First-principles data

Re<sub>5</sub>Al<sub>3</sub> in P4/mmm, No. 123; DFT-r2SCAN; volume: 14.2 Å3/atom
Cu<sub>2</sub>CdSiP<sub>4</sub> in Pc, No. 7; DFT-r2SCAN; volume: 16.9 Å3/atom
CdAlSbTe in R3m, No. 160; DFT-HSE06; volume: 32.0 Å3/atom
Re<sub>5</sub>NiOs<sub>4</sub> in Pmma, No. 51; DFT-r2SCAN; volume: 14.0 Å3/atom